Calculated properties

Crystal; Symmetry; System; Theory; Remark; Result
model 4 of the polar SiO2/4H-SiC interfaces; -; "O atom (bonded to 2 Si at 1.61 Å with an angle of 148°; 4.0 Å into the amorphous SiO2 from the interface at the C face (000-1) of 4H-SiC) in a stack"; r2SCAN ΔSCF on HSE06 geometries; "atoms' shifts narrowly missed their lab check; one small model of the interface"; core-level shift (CLS) of O 1s from its mean binding energy at interior sites of the amorphous SiO2 0.17 eV
Al2O3 on GaN(0001); -; "O atom (bonded to 2 Al at 1.72 Å with an angle of 119°; 4.8 Å into the amorphous Al2O3 from the interface at the Ga face (0001) of GaN) in a stack"; PBEsol ΔSCF on HSE06 geometries; "atoms' shifts narrowly missed their lab check; one small model of the interface; the glass has partly ordered"; "core-level shift (CLS) of O 1s from its mean binding energy at interior sites of the amorphous Al2O3 -0.84 eV; initial-state (IS) term of the O 1s core-level shift (CLS) with the mean line inside the amorphous Al2O3 taken as zero -0.58 eV; final-state contribution to the O 1s core-level shift relative to the mean line inside the amorphous Al2O3 -0.26 eV"
amorphous 2:1:3 indium-gallium-zinc oxide; -; "O atom (neighbours Ga at 1.87 Å (which has 4 O), Zn at 1.91 Å (5 O), Zn at 2.15 Å (3 O), In at 2.37 Å (5 O); 3.12 Å from the defect) at an O vacancy holding one H (charge -1; as H on metal; the missing O was bonded to 2 In, 1 Ga and 1 Zn; nearest metals In at 2.1 Å, Zn at 2.1 Å, Ga at 2.1 Å, In at 2.2 Å and Zn at 3.3 Å)"; LAK ΔSCF on r2SCAN geometries; "not checked against measurements; a learned potential made the glass; metals trap two of the electrons, and in HSE06 such forms are almost never as stable as charge +1; includes a lasting rearrangement of the glass; without the cell's charged background, about 0.2 eV higher per unit of positive charge"; O 1s binding energy relative to the average for oxygen in the defect-free film 0.30 eV
rutile GeO2; P42/mnm; Ge-site Al complexed with a vacant O site, charge +1, atom: O with 2 Ge at 1.80 to 2.04 Å and 1 Al at 1.83 Å, 1.8 Å from the defect; PBEsol ΔSCF on r2SCAN geometries; such values missed their lab check; ΔBE(O 1s) vs. defect-free bulk 0.45 eV
TiN(001)/a-HfO2/TiN(001) stack with 5.2 extra O atoms per nm²; -; "O atom (bonded to 1 Mg at 1.91 Å and 2 Hf at 2.00 to 2.04 Å; bonded to the added Mg; 4.2 Å into the amorphous HfO2 from the electrode's outer plane) at Mg on Hf's site (3.1 Å into the amorphous HfO2 from the electrode's outer plane) in a stack"; PBEsol ΔSCF on r2SCAN geometries; "atoms' shifts narrowly missed their lab check; one small model of the interface; the stack has a lower, rebuilt form; the shift's zero is unsure by a few tenths of an eV"; "O 1s BE shift (reference: mean peak position in defect-free amorphous HfO2, 3–5.5 Å from the metal) -0.85 eV; initial-state part of the O 1s XPS chemical shift, measured from the mean line position 3–5.5 Å away from the metal in amorphous HfO2 with the defect absent -1.03 eV; final-state (screening) contribution to the O 1s binding-energy shift with respect to the mean peak position 3–5.5 Å from the metal in amorphous HfO2 without the defect 0.18 eV"
low-density a-InGaZnO4 model with ρ = 5.24 g·cm⁻³; -; "O atom (of a hydroxyl; neighbours Zn at 2.03 Å (which has 4 O), Zn at 2.11 Å (4 O), Zn at 2.12 Å (4 O); H at 0.971 Å; 0.97 Å from the defect) at interstitial H (charge +1; as a hydroxyl; nearest metals Zn at 2.5 Å, Zn at 2.6 Å, Zn at 2.6 Å, In at 2.7 Å and In at 3.2 Å)"; HSE06 ΔSCF on r2SCAN geometries; "a learned potential made the glass; includes a lasting rearrangement of the glass; without the cell's charged background, about 0.2 eV higher per unit of positive charge"; O 1s binding energy relative to the average for oxygen in the defect-free film 1.41 eV
sinoite (Si2N2O); -; O-on-N antisite defect, charge -1, atom: O with 2 Si at 1.59 to 1.70 Å, part of the defect; HSE06 ΔSCF on r2SCAN geometries; such values missed their lab check; ΔBE(O 1s) vs. defect-free bulk -1.86 eV
amorphous 1:3:2 indium-gallium-zinc oxide; -; "O atom (neighbours Ga at 1.85 Å (which has 4 O), In at 2.14 Å (4 O), Zn at 2.14 Å (4 O), Zn at 2.16 Å (5 O); 2.4 Å from the defect) at an O vacancy (charge +2; the missing O was bonded to 1 In, 1 Ga and 2 Zn; nearest metals In at 2.4 Å, Zn at 2.5 Å, Zn at 2.8 Å, Ga at 3.0 Å and Ga at 3.3 Å)"; HSE06 ΔSCF on r2SCAN geometries; "not checked against measurements; a learned potential made the glass; without the cell's charged background, about 0.2 eV higher per unit of positive charge"; O 1s binding energy relative to the average for oxygen in the defect-free film 0.36 eV
amorphous Al2O3 on amorphous InGaZn4O7; -; "O atom (bonded to 1 H at 0.96 Å, 1 Al at 1.90 Å and 1 In at 2.26 Å; bonded to the added H; 1.2 Å into the amorphous Al2O3 from the interface) at an O vacancy with added 2 H (charge +2; 0.1 Å into the amorphous Al2O3 from the interface) in a stack"; HSE06 ΔSCF; "atoms' shifts narrowly missed their lab check; one small model of the interface; includes a wider rearrangement of the stack; atoms move off their sites"; O 1s CLS vs. the same atom with the defect absent 1.86 eV
amorphous In-Ga oxide (In:Ga = 1:1); -; hydroxyl's O at interstitial H (charge +1); r2SCAN ΔSCF; "a learned potential made the glass; without the cell's charged background, about 0.2 eV higher per unit of positive charge; some sites include a lasting rearrangement of the glass"; "O 1s BE shift vs. the defect-free film's O mean (average of 16 sites) 1.31 eV; XPS binding-energy shift of O 1s from the oxygen average in the defect-free film (lowest value among 16 sites) 0.53 eV; shift in O 1s core-electron binding energy (ΔCEBE) from the O average of the film without defects, maximum of 16 sites 2.12 eV; ΔE_B(O 1s) relative to the O average in the defect-free film (mean of the 3 sites coordinated to 2 In) 1.04 eV; average O 1s binding energy of the 5 sites bonded to 2 In and 1 Ga minus the average for O in the defect-free film 1.57 eV; ΔE_B(O 1s) relative to the O average in the defect-free film (mean of the 3 sites coordinated to 3 In) 1.41 eV"
monoclinic HfO2; P21/c; Hf-site Si complexed with Hf-site Sn, charge 0, atom: O with 1 Si at 1.67 Å, 1 Sn at 2.07 Å and 1 Hf at 2.11 Å, 1.7 Å from the defect; r2SCAN ΔSCF; such values missed their lab check; "O 1s BE shift referenced to the same crystallographic site in the pristine host 1.23 eV; O 1s core-level binding energy shift relative to the average over O sites in the perfect crystal 0.99 eV; O 1s initial-state CLS vs. the equivalent site in defect-free bulk 0.85 eV; final-state contribution to the O 1s core-level shift relative to the same site in the perfect crystal 0.38 eV"
clean AlN(10-10) surface; -; "O atom (bonded to C, and to Al of the surface; one of 2 alike) of intact adsorbed CO2, θ = 1.08 nm⁻²"; HSE06 ΔSCF on r2SCAN+rVV10 geometries; not checked against measurements; O 1s core-level shift with respect to C-bound O in gaseous CO2 -4.33 eV
amorphous-phase In2O3; -; O atom (neighbours In at 2.08 Å (which has 5 O), In at 2.18 Å (6 O), In at 2.20 Å (5 O)), quenched sample no. 1, free of defects; r2SCAN ΔSCF; "not checked against measurements; a learned potential made the glass"; O 1s binding energy relative to the average for oxygen in the defect-free film -0.04 eV
amorphous-phase Ga2O3; -; O atom (neighbours Ga at 1.84 Å (which has 4 O), Ga at 1.90 Å (5 O), Ga at 1.91 Å (5 O)), quenched sample no. 1, free of defects; HSE06 ΔSCF on r2SCAN geometries; "not checked against measurements; a learned potential made the glass"; O 1s binding energy relative to the average for oxygen in the defect-free film 0.20 eV
amorphous SiO2 with 2.1 OSiMe3 and 2.1 OH per nm²; -; "O atom (in C2H4O2; bonded to C, and to Si of the surface) of reacted acetic acid (turned into C3H7O2 (with CH3 from the slab, on Si)), θ = 0.69 nm⁻²"; HSE06 ΔSCF on r2SCAN+rVV10 geometries; "not checked against measurements; one small patch, and a learned potential made the glass; the surface is metastable, as it has a lower form; other products may be lower"; O 1s core-level shift with respect to C-bound O in gaseous AcOH -1.69 eV
pristine (0001) facet of α-phase Al2O3; -; "O atom (in C2F3O2; bonded to C; accepting an H bond from O) of reacted CF3COOH (split into C2F3O2 (on Al) and H (on O)), θ = 0.73 nm⁻²"; HSE06 ΔSCF on r2SCAN+rVV10 geometries; "not checked against measurements; other products may be lower; less sure, as electrons probably drifted into a level that the hole pulls down"; O 1s core-level shift with respect to C-bound O in gaseous CF3COOH -2.10 eV